First-principles data

r²SCAN predicts that W$_2$NiPt$_3$ in Pmmn, orthorhombic has a shear elastic modulus of 139 GPa and a modulus of elasticity of 362 GPa.